Computed values

## bare Ru(0001) slab, C atom (in C4CrO4; bonded to O and Cr; one of 2 alike) of reacted Cr(CO)6 (split into C4CrO4 (on Ru) and 2 × CO (on Ru)), θ = 0.99 nm⁻²
RPBE ΔSCF on r²SCAN+rVV10 geometries results
remark: not checked against measurements; other products may be lower
XPS chemical shift of C 1s vs. C bonded to O and Cr in the free Cr(CO)6 molecule, corrected by adding the adsorbate-free surface's work function: -3.19 eV

## amorphous In-Ga-Zn oxide (In:Ga:Zn = 4:1:1), In atom (bonded to 5 O; 3.33 Å from the defect) at interstitial H (charge +1; as a hydroxyl; nearest metals Ga at 2.4 Å, In at 2.7 Å, In at 2.7 Å, Ga at 2.9 Å and Ga at 3.1 Å)
r2SCAN results
remark: not checked against measurements; a learned potential made the glass; without the cell's charged background, about 0.2 eV higher per unit of positive charge; with the core hole its sign may differ
initial-state contribution to the In 1s binding energy shift from the average over In atoms in the defect-free film: 0.28 eV
In 1s binding energy shift in the initial-state approximation, relative to the same atom without the defect: 0.02 eV

## B–Bi pair (neutral atoms, isolated), lowest state found, head-on (180° c.m. scattering), c.m. energies
scalar-relativistic PBE0 results
remark: not checked against measurements
minimum approach distance at an energy of 300 eV: 0.657 Å
minimum approach distance at an energy of 1000 eV: 0.4423 Å
minimum approach distance at an energy of 3000 eV: 0.2881 Å

## 4-layer stack of GaSe in AbbA BccB AbbA BccB stacking, stacking notation starts at the bottom, capitals mark anions
r²SCAN+rVV10 results
lattice parameter fixed to that of the isolated monolayer: 3.751 Å

## parallel WSe2 bilayer whose stacking order changes from AbA BcB to AbA CaC as one layer slides over the other, -1% equibiaxial strain, bottom-up stacking notation, uppercase anions
rev-vdW-DF2 results
remark: the same calculation in r2SCAN+rVV10 missed its lab check; sensitive to the choice of valence shells
shear domain wall thickness in the FK model: 4.26 nm

## Gd,Si-codoped polar orthorhombic (Pca2_1) HfO2 with Gd on 6.25% and Si on 3.12% of the cation sites and compensating vacancies on 1.56% of the O sites, fully relaxed, one Hf29Gd2SiO63 special quasirandom structure (SQS), single-domain, x_1 along the long axis and x_3 along P, with P referenced to fluorite
r²SCAN+rVV10 results
remark: not checked against measurements
piezoelectric tensor element e33: -0.81 C/m²
piezoelectric tensor element e31: -0.78 C/m²
piezoelectric tensor element e32: -0.94 C/m²
piezoelectric tensor element e15: 0.06 C/m²
piezoelectric tensor element e24: 0.74 C/m²

## amorphous SiO2 with 4.1 OH per nm², carrying the product of O-H* + MoO2Br2 → O-MoO2Br* + HBr, reaction MoO2Br* + H2 → MoHOBr(OH)*, 1.45 nm² cell
HSE06-D3(BJ)//r²SCAN+rVV10 results
remark: not checked against measurements; a lower path may exist; one patch of a glass that a learned potential made; the slab has a lower form
activation barrier relative to the adsorbed state: 1.49 eV
transition-state level, with the zero of energy at the separated reactants: 1.32 eV

## pseudomorphic Ta on Zr(0001)
r²SCAN+rVV10 results
remark: this method missed its lab check on wetting; the slab's magnetism may be an artefact
differential formation energy per atom of monolayer 1, unstrained bulk metal reference (wetting if negative): 1.16 eV
per-atom energy of added monolayer 2 with the unstrained bulk metal as zero: 0.15 eV
per-atom energy of added monolayer 3 with the unstrained bulk metal as zero: 0.38 eV
areal energy cost of depositing the first monolayer from the bulk metal (negative if favorable): 2.05 J m⁻²
−E_ads per atom for the first monolayer, relative to free atoms (positive = bound): 7.14 eV
energy per film atom to move the first monolayer from on top of the substrate to just below its top layer: -0.57 eV

## otherwise H-covered Si(001)-2×1, band of the symmetric Ge-H stretch of GeH3 bonded to Si (2 modes per cell) at the reacting site after the step Ge2H6(g) → GeH3* + GeH3* (at the two atoms of one dimer (bare Si and bare Si)), 2.4 nm² cell
PBEsol results
remark: the product may have lower forms
mean bond length ⟨r⟩ of the stretching bonds: 1.537 Å

## a-Si3N4 with 4.3 NH2/nm² and 4.3 NH/nm², reaction N-H* + Hf(NMe2)4 → N-Hf(NMe2)3* + HNMe2 (Hf(NMe2)4 = tetrakis(dimethylamido)hafnium), supercell area 1.16 nm², p_gas = 10 Pa
transition-state theory on r²SCAN+rVV10 results
remark: this method missed its lab check on sticking probabilities; crowded by its periodic images; its edge-sharing tetrahedra may be unusually reactive; one patch of a glass that a learned potential made; the slab has a lower form
log10 of the reaction probability per surface collision at 250 °C: -2.3

## hydrogen-passivated silicon (001) 2×1 surface with one buried C atom just under the reaction site, reaction SiCl2(g) + H* → SiHCl2* (insertion in a surface bond) at a surface Si atom, 2.36 nm² simulation cell
ωB97M-V//r²SCAN+rVV10 results
remark: not checked against measurements
adsorption energy before reaction (negative if bound): -0.45 eV
reaction energy relative to the separated reactants: -1.73 eV

## dimerized (100) surface of Si0.5Ge0.5 with (2×1) periodicity and one hydrogen atom adsorbed on each dimer atom, surface Ge atom (bonded to Si and 3 Ge; 1.2 Å below the surface's top heavy atom; one of 3 alike)
PBEsol ΔSCF on r²SCAN+rVV10 geometries results
remark: one random arrangement of the alloy; a 3p hole stands in for the 3d one
Ge 3d5/2 ionization potential (IP, relative to vacuum, aligned to one experimental line): 33.69 eV
Ge 3d5/2 core-level shift with respect to the substrate line: 0.01 eV